At the r2SCAN with HSE06 band edges level, Si(110) with a Pt2Si overlayer, with B segregated at the interface (remark: this method failed its lab check) shows an electron barrier of 0.92 eV and a hole barrier of 0.20 eV.
According to r2SCAN with HSE06 band edges, CaSn3 on H-terminated diamond(111) (remark: this method failed its lab check) has an electron barrier of 4.69 eV and a hole barrier of 0.60 eV.
According to r2SCAN+rVV10 with HSE06 band edges, I4/m Nb5Se4(100) on Pn-3m SiC2N4(100) (remark: this method failed a lab check: a barrier's change between two metals on one substrate) has an electron barrier of 2.49 eV and a hole barrier of 3.08 eV.
At the r2SCAN+rVV10 with HSE06 band edges level, a cubic Mo3Ge(110)/tetragonal AlInP2(100) [zincblende (110)] stack (remark: this method failed a lab check: a barrier's change between two metals on one substrate) shows an electron barrier of 1.02 eV and a hole barrier of 1.17 eV.
According to r2SCAN with HSE06 band edges, Si(111) with a CaAg overlayer (remark: this method failed its lab check) has an electron barrier of 0.43 eV and a hole barrier of 0.69 eV.
According to hybrid DFT (HSE06), interfacial H interstitial, Er3Si5(0001) on Si(111) (at a coverage of 1.3 × 10¹⁴ atoms cm⁻²) (remark: an idealized interface; the same calculation in r2SCAN failed its lab check) has an electron barrier of 0.18 eV and a hole barrier of 0.97 eV.
At the r2SCAN with HSE06 band edges level, 4H-SiC(000-1) with an Au5Sn overlayer (remark: this method failed its lab check) shows an electron barrier of 1.05 eV and a hole barrier of 2.09 eV.
At the r2SCAN with HSE06 band edges level, 6H-SiC(000-1) with a Mg overlayer (remark: this method failed its lab check) shows an electron barrier of 0.88 eV and a hole barrier of 2.03 eV. In the lab, Mg on SiC (6H) shows a Schottky barrier for electrons of 0.3 eV ((0001) face, n-type, Si-face, as-deposited contact).
At the r2SCAN with HSE06 band edges level, Ge(001) with a RhGe overlayer shows an electron barrier of 0.68 eV and a hole barrier of -0.03 eV.
According to DFT (r2SCAN), B in place of Si at the interface of C54-TiSi2(010) on Si(001) (1.35×10¹⁴ per cm²) (remark: another sort of site lies lower; an idealized interface; this method failed its lab check) has an electron barrier of 0.48 eV and a hole barrier of 0.30 eV.
At the r2SCAN+rVV10 with HSE06 band edges level, a hexagonal Sr(0001)/cubic BAs(110) stack (remark: this method failed a lab check: a barrier's change between two metals on one substrate) shows an electron barrier of 1.31 eV and a hole barrier of 0.44 eV.
At the r2SCAN+rVV10 with HSE06 band edges level, a tetragonal TiAlN2(001) [rock salt (100)]/orthorhombic CdP2(100) stack (remark: this method failed a lab check: a barrier's change between two metals on one substrate) shows an electron barrier of 0.66 eV and a hole barrier of 1.45 eV.
At the r2SCAN with HSE06 band edges level, AlAs(110) with a Ni4B3 overlayer (remark: this method failed its lab check) shows an electron barrier of 0.81 eV and a hole barrier of 1.18 eV.
At the r2SCAN+rVV10 with HSE06 band edges level, the Hf(10-10)/ML MoTe2 contact (remark: this method failed a lab check: a barrier's change between two contacts, against spectra) shows an electron barrier of 0.747 eV and a hole barrier of 0.629 eV.
According to r2SCAN with HSE06 band edges, diamond(111) with a TiNi overlayer (remark: this method failed its lab check) has an electron barrier of 3.91 eV and a hole barrier of 1.39 eV.
At the r2SCAN with HSE06 band edges level, 3C-SiC(001) with a NbCrN overlayer (remark: this method failed its lab check) shows an electron barrier of 0.40 eV and a hole barrier of 1.82 eV.
At the r2SCAN with HSE06 band edges level, Si(110) with a GdSi overlayer, with Au segregated at the interface (remark: this method failed its lab check; 4f levels left out) shows an electron barrier of 0.50 eV and a hole barrier of 0.62 eV.
At the r2SCAN+rVV10 with HSE06 band edges level, a tetragonal Mo5Si3(110)/tetragonal AlInP2(112) [zincblende (110)] stack (remark: this method failed a lab check: a barrier's change between two metals on one substrate) shows an electron barrier of 1.18 eV and a hole barrier of 1.01 eV.
At the r2SCAN with hybrid band edges level, a ML MoS2 channel with an a-Al0.9Nb0.1O1.6 dielectric (remark: a learned potential made the glass; this method failed its lab check) shows an electron barrier of 1.982 eV and a hole barrier of 2.853 eV.
According to r2SCAN+rVV10 with HSE06 band edges, an A15 Nb3Te(111)/trigonal HfSe2(0001) stack (remark: this method failed a lab check: a barrier's change between two metals on one substrate) has an electron barrier of 0.17 eV and a hole barrier of 0.83 eV.
According to r2SCAN+rVV10 with HSE06 band edges, monolayer GaTe on Zn(0001) (remark: this method failed a lab check: a barrier's change between two contacts, against spectra) has an electron barrier of 0.683 eV and a hole barrier of 1.439 eV.
According to r2SCAN+rVV10 with HSE06 band edges, a cubic TaC(100)/cubic ErAuSn(100) stack (remark: this method failed a lab check: a barrier's change between two metals on one substrate; 4f levels left out) has an electron barrier of 0.15 eV and a hole barrier of -0.13 eV.
According to r2SCAN+rVV10 with HSE06 band edges, a tetragonal TaRu(101)/SiC(110) (F-43m) stack (remark: this method failed a lab check: a barrier's change between two metals on one substrate) has an electron barrier of 0.97 eV and a hole barrier of 1.25 eV.
At the hybrid DFT (HSE06) level, N on the shared Ge/Si sublattice at the interface of CoSi2(001) with Si0.5Ge0.5(001) (at a coverage of 1.62 × 10¹⁴ atoms cm⁻²) (remark: another sort of site lies lower; an idealized interface; the same calculation in r2SCAN failed its lab check) shows an electron barrier of 0.60 eV and a hole barrier of 0.33 eV.